With r2SCAN, we obtain for the second configuration of the Mo Σ19(116) GB with interstitial S at site 2 a per-defect segregation energy of -2.69 eV, a γ_GB of 0.81 J m-2, an excess volume per unit area of 0.564 Å and a RA of 1.112 fΩ m².
With r2SCAN, we obtain for a (11-21) grain boundary in ruthenium where O occupies void 1, C replaces the host atom at the spacious site and S replaces the one at the compressed site an excess volume per unit area of 1.45 Å and a RA of 1.442 fΩ m².
With the mean of r²SCAN and BEEF-vdW, we obtain for O/Zr/Hf/Zr(0001) at -1.3% strain an adsorption energy of atomic oxygen at 1/4 monolayer coverage of -5.91 eV, an O adsorption energy (θ = 1/4 → 1/2 ML) of -5.76 eV, an energy of adsorption of additional oxygen from 1/2 up to 1 monolayer coverage of -5.10 eV and an energy to exchange the top two layers with adsorbed oxygen of -0.052 eV per atom.
Calculations on Pt hopping along O-Si⁴⁺-O at a Si(110)/SiO2 interface, model G (around 18: Si-O-Si 137° and 153°) at -0.1% strain with PET-MAD (a learned potential, repeats: 2x2x1) yield a total-energy change for the migration step of 1.38 eV.